First-principles data

rVV10 run on WMoTe4 [Pmma] (remark: doubtful) finished: hole mass (harmonic mean over directions) = 1.465 m_e
GGA-PBEsol run on ordered Mg0.5Zn0.5O [R-3m], shear strain of +1.2% between the [11-20] and [1-100] directions finished: hole mass (harmonic mean over directions) = 1.262 m_e
non-SCC DFTB+LJ (tight binding) run on hexagonal BN, +2.4% (0001) biaxial strain (remark: doubtful) finished: hole mass (harmonic mean over directions) = 1.050 m_e
GGA-PBE run on Cd5HgTe6 [P3m1] (remark: doubtful: the gap is so narrow that the bands may be inverted) finished: hole mass (harmonic mean over directions) = 0.080 m_e